We ran GGA-PBEsol on Co2In3 (space group P-3m1, trigonal) and found that its transverse elastic wave velocity in the polycrystal is 2.479 km s⁻¹ and its Debye temperature from elastic constants is 319.8 K.

We ran r²SCAN on Au2HgSiS3Se (space group Cm) (on the lattice of Ag2HgSiS3Se) and found that its transverse elastic wave velocity in the polycrystal is 1.165 km s⁻¹ and its Debye temperature from elastic constants is 137.6 K.

We ran MACE-MPA-0 (machine-learned potential) on IrAlO4 (space group Pmmm, orthorhombic) (Pmmm configuration, 50% heteroatomic pairs) and found that its transverse elastic wave velocity in the polycrystal is 3.253 km s⁻¹ and its Debye temperature from elastic constants is 499.4 K.

When Li2ZnGeS4 (space group Ama2, orthorhombic) is calculated with SevenNet-l3i5+D3(BJ) (machine-learned potential), the transverse elastic wave velocity in the polycrystal is 2.465 km s⁻¹ and the Debye temperature from elastic constants is 306.7 K.

When Ru2FeAl (space group Fm-3m) is calculated with r²SCAN (remark: not the ground state), the transverse elastic wave velocity in the polycrystal is 3.813 km s⁻¹ and the Debye temperature from elastic constants is 535.7 K.

When TiPt9Cu2 (space group I4/mmm, tetragonal) (I4/mmm configuration, 67% heteroatomic pairs) is calculated with MACE-MPA-0 (machine-learned potential), the transverse elastic wave velocity in the polycrystal is 2.174 km s⁻¹ and the Debye temperature from elastic constants is 294.6 K.

When Pb2HfS4 (space group Pbam, orthorhombic) is calculated with GGA-PBEsol, the transverse elastic wave velocity in the polycrystal is 1.632 km s⁻¹ and the Debye temperature from elastic constants is 189.1 K.

When In4AlAs3Sb2 (space group Imm2) is calculated with r²SCAN, the transverse elastic wave velocity in the polycrystal is 2.286 km s⁻¹ and the Debye temperature from elastic constants is 244.4 K.